Compound, Symmetry, System, Theory, Result
Cu₅Sn, R32, -, r²SCAN, softest optical mode frequency at q = 0 (negative if unstable) 78.96 1/cm
TiS₂, P4₂/mnm, under 6 GPa, optB86b-vdW, softest optical mode frequency at q = 0 (negative if unstable) -42.10 1/cm
ordered CuS₀.₂₅Se₀.₂₅Te₀.₅, P3m1, "+3% biaxial strain in (101̄0), no Poisson relaxation", GGA-PBEsol, softest optical mode frequency at q = 0 (negative if unstable) 36.96 1/cm
ordered Ga₀.₅Al₀.₅As₀.₅Sb₀.₅, P3m1, -, GGA-PBEsol, softest optical mode frequency at q = 0 (negative if unstable) 46.63 1/cm; lattice thermal conductivity (κxx + κyy + κzz)/3 at 300 K 26.37 W/m·K; lattice thermal conductivity perpendicular to the c axis at 300 K 29.01 W/m·K; orientation-averaged phonon thermal conductivity at 300 K for isotopically pure material 26.87 W/m·K
Li2PbGeS4, I-42m, -1.2% uniaxial strain along [001], GGA-PBEsol, softest optical mode frequency at q = 0 (negative if unstable) 43.35 1/cm; direction-averaged optical dielectric constant 7.917; directionally averaged long-wavelength refractive index 2.814; signed birefringence (nε − nω) 0.061
AuCuIn₂O₄, P6̄m2, -, r²SCAN, softest optical mode frequency at q = 0 (negative if unstable) 35.27 1/cm; lattice thermal conductivity (κxx + κyy + κzz)/3 at 300 K 21.01 W/m·K; lattice thermal conductivity perpendicular to the c axis at 300 K 19.59 W/m·K; c-axis phonon thermal conductivity κph at T = 300 K 23.84 W/m·K; orientation-averaged phonon thermal conductivity at 300 K for isotopically pure material 21.25 W/m·K
CsAuZnSe₂, Cmme, +1.12% [001]/[100] shear strain, GGA-PBEsol, softest optical mode frequency at q = 0 (negative if unstable) 38.32 1/cm; direction-averaged optical dielectric constant 6.288; directionally averaged long-wavelength refractive index 2.508
Sb₄S₅, P2₁, -, rVV10, softest optical mode frequency at q = 0 (negative if unstable) 25.30 1/cm
Ni₂HfGe₂, I4/mmm, -, AM05, softest optical mode frequency at q = 0 (negative if unstable) 101.8 1/cm
Li₃HF₂, Immm, -, GGA-PBEsol, softest optical mode frequency at q = 0 (negative if unstable) 233.5 1/cm; direction-averaged optical dielectric constant 2.494; directionally averaged long-wavelength refractive index 1.579
AlPdNiIn, F4̄3m, -, SOGGA11, softest optical mode frequency at q = 0 (negative if unstable) 107.1 1/cm
Sb₃Se₂, I4/mmm, -, rVV10, softest optical mode frequency at q = 0 (negative if unstable) -77.00 1/cm
Ti₄SiO, P2/m, -, HSE06, softest optical mode frequency at q = 0 (negative if unstable) -86.87 1/cm
LaYPt2, Amm2, -, MACE-MPA-0 (machine-learned potential), softest optical mode frequency at q = 0 (negative if unstable) 63.08 1/cm
Ni₂SiO₄, Fd3̄m, +1.5% equibiaxial strain in (111), r²SCAN, softest optical mode frequency at q = 0 (negative if unstable) 162.5 1/cm
Na₂PtSe₂, Cmc2₁, "+2.4% strain along the [010] axis, no transverse cell relaxation", PET-MAD-S 1.6 (machine-learned potential), softest optical mode frequency at q = 0 (negative if unstable) 18.94 1/cm